Computed values

Ce(001) on KMgF3(110) (cubic perovskite structure)
functional: r2SCAN+rVV10
interface distance d_int: 1.79 Å

amorphous Al2O3 with a largely disordered SrTi metal gate, interfacial oxygen 7 nm⁻²
functional: r2SCAN meta-GGA
remark: a learned potential made the glass
separated-electrode WF: 2.880 eV

Ag(111) in contact with SiC(10−10) (4H type)
functional: r2SCAN+rVV10
interface distance d_int: 1.83 Å

amorphous HfO2 with a crystalline Nb3Ni metal gate, interfacial oxygen 4.5 nm⁻²
functional: r2SCAN with HSE06 band edges
remark: a learned potential made the glass; doubtful
hole Schottky barrier: 4.059 eV

Sb on a 4H-SiC(000-1) substrate
functional: r2SCAN with HSE06 band edges
remark: this method failed its lab check
electron Schottky barrier: 1.97 eV
hole Schottky barrier: 1.17 eV

Fe(110) in contact with litharge-type PbO(001)
functional: r2SCAN+rVV10
interface distance d_int: 2.52 Å

Cr(110) in contact with tugarinovite-type MoO2(−101)
functional: r2SCAN+rVV10
work of separation: 3.10 J/m^2
work of adhesion (capped at twice the metal surface energy): 3.10 J/m^2
Young–Dupré contact angle: 91 degrees
interface distance d_int: 1.27 Å

YRh2 on 3C-SiC(110)
functional: r2SCAN meta-GGA
energy per unit interface area: 1.56 J/m^2